A (1 1 4) slab of orthorhombic Ba2PdHO2 [Immm, #71] was studied in r2SCAN+rVV10, where its surface energy γ equals 1.0 J/m2.
The (201) surface of LiBaCaNbO5 [P4/nmm] was studied in r2SCAN, where its surface energy γ equals 0.7 J/m2.
Within r2SCAN, a (1 0 0) slab of cubic Li2PdAl [F-43m, #216] is found to have a surface energy γ of 1.1 J/m2.
The (101) surface of PaOI3 [C2/m] was studied in r2SCAN+rVV10, where its surface energy γ equals 0.1 J/m2.